Calculated properties

When SrScZn2Ga2 in P-3m1 is calculated with PBEsol, the DOS within ~0.2 eV of E_F is 0.423 states/eV per atom, the Voigt–Reuss–Hill shear modulus is 45.27 GPa, the aggregate Young's modulus Y (VRH) is 109.1 GPa, the c11 is 156.8 GPa, the c12 is 35.16 GPa and the c13 is 25.95 GPa.
When Mg2LaAs2 in P-3m1 is calculated with r2SCAN, the DOS within ~0.2 eV of E_F is 0.357 states/eV per atom, the unscreened plasma energy averaged over polarisation directions is 3.403 eV, the intraband plasma energy for polarisation parallel to the basal plane is 4.122 eV, the c-axis Drude plasma frequency is 0.871 eV, the ρ_0λ averaged over transport directions is 24.00 10⁻¹⁶ Ω m² and the ρ_0λ within the basal plane is 16.36 10⁻¹⁶ Ω m².
We ran HSE06 on cubic perovskite BaMoO3 in Pm-3m and found that its DOS within ~0.2 eV of E_F is 0.318 states/eV per atom.
When V2AgCu in P4mm is calculated with WC, the DOS within ~0.2 eV of E_F is 1.082 states/eV per atom and the average band velocity magnitude at E_F is 2.646 10⁵ m/s.
We ran HSEsol on Sc3ZnAl2 in P4/mmm (-1.5% biaxial strain in the (110) plane) and found that its DOS within ~0.2 eV of E_F is 0.389 states/eV per atom, its energy difference ΔE with respect to the unstrained lattice is 5.696 meV atom⁻¹ and its average in-plane stress (σ_xx + σ_yy)/2 (tensile > 0) is -3.332 GPa.
When CdTi2Mo in P4/mmm (on the lattice of MgTi2Mo) is calculated with PBEsol, the DOS within ~0.2 eV of E_F is 0.971 states/eV per atom, the average band velocity magnitude at E_F is 2.965 10⁵ m/s, the unscreened plasma energy averaged over polarisation directions is 4.011 eV, the intraband plasma energy for polarisation parallel to the basal plane is 3.972 eV, the ρ_0λ averaged over transport directions is 10.57 10⁻¹⁶ Ω m² and the ρ_0λ within the basal plane is 10.44 10⁻¹⁶ Ω m².
When V5Ge in Cmmm (at 15 GPa) is calculated with mBEEF, the DOS within ~0.2 eV of E_F is 0.817 states/eV per atom.
When FeB in P-6m2 (+2.25% biaxial strain in the (11-20) plane) is calculated with MS-PBEl, the DOS within ~0.2 eV of E_F is 0.427 states/eV per atom, the average band velocity magnitude at E_F is 3.706 10⁵ m/s, the energy difference ΔE with respect to the unstrained lattice is 15.32 meV atom⁻¹ and the average in-plane stress (σ_xx + σ_yy)/2 (tensile > 0) is 13.41 GPa.
When TiRuC in Pmn21 is calculated with r2SCAN, the DOS within ~0.2 eV of E_F is 0.433 states/eV per atom, the unscreened plasma energy averaged over polarisation directions is 2.383 eV and the ρ_0λ averaged over transport directions is 24.35 10⁻¹⁶ Ω m².
We ran revTPSS on MgTi2Sn in P4/mmm (on the lattice of MgSc2Sn) (remark: doubtful) and found that its DOS within ~0.2 eV of E_F is 1.264 states/eV per atom, its average band velocity magnitude at E_F is 2.324 10⁵ m/s and its largest on-site spin moment is 0.326 μ_B.
We ran vdW-DF3-opt2 on Zr2B in R-3m and found that its DOS within ~0.2 eV of E_F is 0.611 states/eV per atom.
We ran LDA on BiAsSeTe2 in R-3m (on the lattice of BiSbSeTe2) and found that its DOS within ~0.2 eV of E_F is 0.039 states/eV per atom.